Simulation summary

According to ωB97X-D3(BJ), gaseous MoF3Cl2⁻ (triplet, anion of: dichlorotrifluoromolybdenum) has a maximum Cl-Mo-F angle of 177 °, a θ$_{min}$(F–Mo–F) of 88 ° and a θ$_{max}$(F–Mo–F) of 121 °.